Simulation summary

Crystal; Space group; Method; Calculated band gap with SOC [eV]
Lu16Zr15SiO56; #8; HSE06; 5.82